DFT results

CrCoP (Pnma), (0 1 0) face, 3.5 Å film by HSE12 => magnetization M 1.7 μB/atom
Fe₅PtPd₃Ni (P4mm) by r²SCAN => magnetization M 1.8 μB/atom
Tl₂RuCl₂Br₄ (C2/m), (0 0 1) face, 5.8 Å film by BLYP+SOC => magnetization M 0.2 μB/atom
Be₃N₂, (101̄0)-oriented film, about 7 Å thick, with Mn for the outermost Be by HISS => magnetization M 0.7 μB/atom
zircon-type TmVO₄, (1 1 0) face, 5.0 Å film by GGA-PBEsol => magnetization M 0.3 μB/atom
SrFeCoSi2, (100) film, about 12 Å thick, with Ca for the outermost Sr by r²SCAN (remark: doubtful) => magnetization M 0.3 μB/atom
LiCeCu₂P₂, (112̄0)-oriented film, about 8 Å thick by HSE => magnetization M 0.2 μB/atom
YCo₂Ga₂ (I4/mmm), (1 0 0) face, 4.0 Å film by v2-sregTM (remark: doubtful) => magnetization M 0.3 μB/atom
Fe₂Co₅Ge (Pbam), (1 0 0) face, 9.7 Å film by r²SCAN => magnetization M 1.8 μB/atom
VCrMnSi (F4̄3m) by OFR2 (remark: doubtful) => magnetization M 0.5 μB/atom
Pt₃Ni₄ (R3m) by r²SCAN => magnetization M 0.6 μB/atom
GdScGe (I4/mmm), (100) surface, 4.2 Å film by HSE => magnetization M 2.7 μB/atom
FeBiSbF₈ (Cm) by HSE => magnetization M 0.4 μB/atom
Ru₂Co₃Ni (P3m1) by r²SCAN => magnetization M 1.0 μB/atom
GdCuO₂ (R3̄m) by HSE => magnetization M 1.8 μB/atom
ScFeAl₂ (P4/mmm) by GGA-PBEsol (remark: doubtful: it relaxed to a cell whose proportions differ from the given one's by over 8%) => magnetization M 0.1 μB/atom